1. BiGaAl2S6 (C2/c): r²SCAN+rVV10 and r²SCAN frequency of the strongest IR mode 507 1/cm, absolute infrared intensity of the most intense band 1227 km/mol, total intensity of the IR-active modes 4584 km/mol, wavenumber of the highest-lying longitudinal polar phonon 555 1/cm
2. monoclinic barium silver indium selenide (BaAgInSe₃) (P2₁/m), conduction electrons: r²SCAN + SOC (remark: The undoped crystal's own electrons and holes change the coefficient by 10 μV/K or more up to 10¹⁸ per cm³ at 900 K, and the second set's often at heavier doping and lower temperature too. Those values hang on the gap, and on giving electrons and holes the same relaxation time. r2SCAN usually makes a gap too narrow. HSE06 gives these bands a gap of 1.30 eV) thermopower S with 1e+18 carriers/cm³ at 600 K -405 uV/K, thermopower S with 1e+19 carriers/cm³ at 600 K -227 uV/K, thermopower S with 1e+20 carriers/cm³ at 600 K -134 uV/K, thermopower S with 1e+21 carriers/cm³ at 600 K -75 uV/K
3. Co2Pt2O7 (Fd-3m), at 300 K: r²SCAN+U percentage ratio of third-order to harmonic forces under classical thermal sampling 12, four-phonon share of heat-carrying phonon scattering in per cent 8, coherence contribution to lattice thermal conductivity in percent 8
4. rhombohedral BaMn₂(PO₄)₂ (R-3): r²SCAN+U rms displacement of O along c at 298 K 0.102 Å, u_rms,⊥c(O, 298 K) 0.089 Å
5. La2ScRhO6 (P21/c), holes: r²SCAN + SOC (remark: The holes are so heavy that they may hop rather than move in bands, which the calculation assumes) maximum S²σ/τ at 300 K 9.5 ×10¹⁰ W/(m K² s), maximum S²σ/τ at 600 K 14 ×10¹⁰ W/(m K² s), maximum S²σ/τ at 900 K 15 ×10¹⁰ W/(m K² s)
6. TaSbO4 (Pna21): r²SCAN Ps 27.9 μC/cm2, upper-bound estimate of the polarization reversal barrier Eb 1.2 meV per atom, upper bound on the polar well depth 1.2 meV per atom, upper bound on the theoretical polarization switching field 0.8 MV/cm, excess energy of the non-polar reference phase over the polar crystal 1.2 meV per atom
7. bowieite (rhodium sesquisulfide): r²SCAN phonon cutoff frequency 434 1/cm, mean phonon frequency 275 1/cm, equivalent Debye temperature for the first phonon frequency moment 527 K, largest phonon band gap 56 1/cm, ZPVE 51.1 meV per atom, constant-volume specific heat capacity at 298 K 0.353 kJ/(kg K)
8. trigonal Ba₃Ga₃NbSi₂O₁₄ (barium niobium gallium silicate) (P321): r²SCAN vibrational free energy at 50 K 71 meV per atom, vibrational free energy at 100 K 69 meV per atom, vibrational free energy at 200 K 59 meV per atom, vibrational free energy at 298 K 41 meV per atom, vibrational free energy at 600 K -48 meV per atom, vibrational free energy at 1000 K -221 meV per atom
9. La2CuS4 (P21/c), at 300 K: r²SCAN median mean free path (MFP) of heat-conducting phonons 5.8 nm, median vg of heat-carrying phonons 1.9 km s⁻¹, median relaxation time of heat-carrying phonons 3.5 ps
10. Nb2P4O15 (P21): r²SCAN n for E ∥ (θ = 32° from z, φ = 0° from x) 1.671, refractive index for light polarized along the b axis 1.676, n for E ∥ (θ = 58° from z, φ = 180° from x) 1.711
11. X1-yttrium monosilicate, at 300 K: r²SCAN cutoff frequency for 50% of the phonon heat transport 70 1/cm, cutoff frequency for 90% of the phonon heat transport 264 1/cm
12. tetragonal hafnium titanium platinum antimonide (Hf₂TiPt₄Sb₄) (I-42m): r²SCAN rms displacement of Hf along c at 298 K 0.064 Å, u_rms,⊥c(Hf, 298 K) 0.064 Å, rms displacement of Ti along c at 298 K 0.069 Å, u_rms,⊥c(Ti, 298 K) 0.069 Å, rms displacement of Pt along c at 298 K 0.070 Å, u_rms,⊥c(Pt, 298 K) 0.069 Å
13. cubic PtS₂ (platinum(IV) sulfide) (Fd-3m): r²SCAN static dielectric constant ε0 11.6
14. orthorhombic perovskite dysprosium cobaltate: r²SCAN+U Dy RMS displacement per axis at 298 K 0.060 Å, Co RMS displacement per axis at 298 K 0.050 Å, O RMS displacement per axis at 298 K 0.067 Å
15. hexagonal Ba₂Ag₂SbP (P-6m2), conduction electrons: HSE06 + SOC maximum S²σ/τ at 300 K 16 ×10¹⁰ W/(m K² s), maximum S²σ/τ at 600 K 54 ×10¹⁰ W/(m K² s), maximum S²σ/τ at 900 K 92 ×10¹⁰ W/(m K² s)
16. monoclinic barium calcium tin sulfide (Ba₂CaSnS₄) (P2/m), hole carriers: r²SCAN + SOC thermopower S with 1e+18 carriers/cm³ at 900 K 731 uV/K, thermopower S with 1e+19 carriers/cm³ at 900 K 533 uV/K, thermopower S with 1e+20 carriers/cm³ at 900 K 338 uV/K, thermopower S with 1e+21 carriers/cm³ at 900 K 154 uV/K